non-crystalline InGaZnO₄ formed by cooling at 270 kelvin per picosecond, O atom (bonded to 2 Ga and 1 Zn; 3.70 Å from the defect) at interstitial H (charge -1; as H on metal; nearest metals Zn at 1.7 Å, In at 2.0 Å, Zn at 2.1 Å, Ga at 2.7 Å and Ga at 3.4 Å) | HSE06 on r2SCAN geometries (remark: such values missed their lab check; a learned potential made the glass; usually not the lowest form at this charge) | electric quadrupole coupling constant C_Q of the O-17 nucleus: 6.35 MHz